First-principles data

Si, C-Sb pair ($\mathrm{C_{i}}$–$\mathrm{Sb_{Si}}$), charge 0, spin 1/2, about Cs symmetry, nucleus: Si with 4 Si at 2.33 to 2.36 Å, 3.71 Å from the atom with the most spin, mean of 2 alike
functional: DD-PBE0 on HSE06 geometries
remark: the isotropic part lacks core polarization
isotropic ²⁹Si hyperfine coupling a: -19.7 MHz
axial ²⁹Si hyperfine coupling b (A∥ = a + 2b): -2.96 MHz

4H-SiC, missing Si atom, 4H polytype, charge -2, spin 1, on the quasi-cubic site of Si, about Cs symmetry, nucleus: Si with 4 C at 1.82 to 1.91 Å, 3.68 Å from the atom with the most spin, mean of 4 alike
functional: PBEsol on HSE06 geometries
remark: not fully relaxed; the isotropic part lacks core polarization
isotropic ²⁹Si hyperfine coupling a: 10.2 MHz
axial ²⁹Si hyperfine coupling b (A∥ = a + 2b): 0.17 MHz

α-quartz SiO2 (P3221), Y on Si's site, charge 0, spin 1/2, about C1 symmetry, nucleus: Si with 4 O at 1.60 to 1.61 Å, 3.53 Å from the atom with the most spin
functional: r2SCAN on HSE06 geometries
remark: the isotropic part lacks core polarization
isotropic ²⁹Si hyperfine coupling a: 2.25 MHz
axial ²⁹Si hyperfine coupling b (A∥ = a + 2b): -0.44 MHz

beta-Si$_3$N$_4$, H-vacancy pair ($\mathrm{H_{i}}$–$\mathrm{V_{N}}$), charge -1, spin 1/2, on the N site with 3 Si at a mean 1.74 Å, about C1 symmetry, nucleus: Si with 1 H at 1.58 Å and 3 N at 1.74 to 1.77 Å, with the most spin
functional: PBEsol on HSE06 geometries
remark: this charge is never the stable one; the isotropic part lacks core polarization
isotropic ²⁹Si hyperfine coupling a: -508 MHz
axial ²⁹Si hyperfine coupling b (A∥ = a + 2b): -29.3 MHz

sinoite (Si$_2$N$_2$O), Ti substitutional on Si, charge -1, spin 1/2, about C1 symmetry, nucleus: Si with 1 O at 1.64 Å and 3 N at 1.67 to 1.74 Å, 3.09 Å from the atom with the most spin
functional: r2SCAN on HSE06 geometries
remark: the isotropic part lacks core polarization
isotropic ²⁹Si hyperfine coupling a: -40.6 MHz
axial ²⁹Si hyperfine coupling b (A∥ = a + 2b): -1.84 MHz